[ωB97X-D3(BJ)] product complex of the gas-phase reaction SiCl(CH3)3 + Si(OH)3(Si(OH)3) → Si(CH3)3(Si(OH)3) + SiCl(OH)3, singlet; second reactant: a molecular model of an oxygen vacancy, which is an Si-Si bond; surface modeled: silica: separation of the silicon and chlorine atoms between which the reaction forms a bond = 2.06 angstrom, bond order (Mayer) of the Si–Cl bond formed on going from reactants to products = 1.10